compound & symmetry & functional & remark & highest zone-center phonon frequency [cm-1] \\
\hline
RhSeI & P2$_1$/m & rev-vdW-DF2 & without LO-TO splitting & 252 \\
Ba$_6$Sr$_2$Pd & Fm-3m & SevenNet-l3i5 (machine-learned potential) & without LO-TO splitting & 115 \\
BaPtTeO$_6$ & P312 & PBEsol & without LO-TO splitting & 650 \\
Fe$_2$PtPd & P4/mmm & EAM (force field) & without LO-TO splitting & 240 \\